Simulation summary

We ran LDA (VWN) on HfNbSi2C4 (space group P3m1) and found that its computed Eg is 0.0 eV.